## Ni(CH2CHCH) adsorbed on Al/Ni-terminated NiAl(110) precovered with 12.8 Al per nm², 0.94 nm² cell
rev-vdW-DF2 results
minimum adsorbate–surface Ni–Al distance: 2.38 Å
minimum adsorbate–surface C–Al distance: 2.02 Å
length of the longest Ni-C bond within the adsorbed species: 2.16 Å
length of the longest C-H bond within the adsorbed species: 1.11 Å
max. C-C bond length (adsorbate): 1.50 Å